Calculated properties

| Compound | Symmetry | Case | observed | Functional | Result |
|---|---|---|---|---|---|
| CoNiCu | P3m1 | - | - | PBE | lattice constant a 2.501 Å; lattice constant c 6.204 Å |
| In₂PSb | R3m | tellurium dopant on an antimony site, substitution level 1/7 | - | PBEsol | lattice constant a 4.397 Å; lattice constant c 21.63 Å; mean distance from the doped site to its 4 nearest neighbours 2.880 Å; change in volume per atom 1.063 % |
| TaGeSi | I4mm | - | - | PBE | lattice constant a 3.345 Å; lattice constant c 8.369 Å; density 9.987 g/cm³; mean distance to the nearest neighbour 2.734 Å; mean distance from Ta to its 10 nearest neighbours 2.753 Å |
| Ga₅BP₆ | P3m1 | - | - | r2SCAN | lattice constant a 3.741 Å; lattice constant c 18.63 Å |
| SnSb | Pmna | - | SnSb (B1, Fm-3m): density = 6.94 g/cm³ | PBEsol | lattice constant a 6.002 Å; lattice constant b 11.76 Å; lattice constant c 3.131 Å; density 7.230 g/cm³; mean distance to the nearest neighbour 3.060 Å; shortest distance between two atoms 3.040 Å |
| Pb₃ZrTi₂O₉ | P4mm | - | - | PBEsol | lattice constant a 3.948 Å; lattice constant c 12.64 Å |
| WMoS4 | R3m | Sb substituting for S (site 4 of 4), 1 in 16 | - | r2SCAN+D3(BJ) | lattice constant a 3.183 Å; lattice constant c 37.71 Å; mean distance from the doped site to its 3 nearest neighbours 2.761 Å; change in volume per atom 2.822 % |
| LaRu₂Si₂ | I4/mmm | nickel dopant on a silicon site, substitution level 1/10 | - | PBEsol | lattice constant a 4.200 Å; lattice constant c 9.719 Å; mean distance from the doped site to its 4 nearest neighbours 2.447 Å; change in volume per atom -1.238 % |